Compound	Space group	System	Functional	Remark	Valence band maximum below the vacuum level [eV]
RbMgAgTe<sub>2</sub>	I-4m2	(1 0 0) face, thickness t = 11.2 Å	DFT-PBEsol	-	3.86
YSeO<sub>3</sub>F	P2<sub>1</sub>/m	(0 1 0) face, thickness t = 14.0 Å	rev-vdW-DF2	-	6.81
InSe3	P1	sheet, 2 layers	rVV10	doubtful	4.94
KMnVF<sub>6</sub>	P312	(11-20) face, thickness t = 5.5 Å	DFT-r2SCAN	-	4.72